Cl6CrNaTl2 in P-3m1, #164, (11-20) facet, slab thickness = 13.8 Å / HSE06 / mean distance to the nearest neighbour: 2.551 Å / distance between the film's outermost nuclei: 13.68 Å / shortest distance between two atoms: 2.324 Å
AlAu in P4/nmm, #129, (110) facet, slab thickness = 10.0 Å / HSE06 / theoretical band gap: 0.00 eV [lab value: bulk AlAu (monoclinic B31, P21/m): band gap = 0 eV (metallic, no gap)]
MoV in Pmmn, #59 / r2SCAN / volume: 14.4 Å³ per atom
As6CIn8P in Amm2, #38, pair in the middle configuration / r2SCAN (remark: doubtful: the reference from which the result counts may be unsound) / interaction energy of the pair (negative for attraction): -0.093 eV